r2SCAN+D4 gives SrCaC2O6 (#26) (biaxially strained by +1.5% in the (001) plane) a CBM effective mass of 1.10 m_e.
GGA-PBE predicts that ordered Al0.875In0.125N (#65) (remark: doubtful) has a CBM effective mass of 0.39 m_e.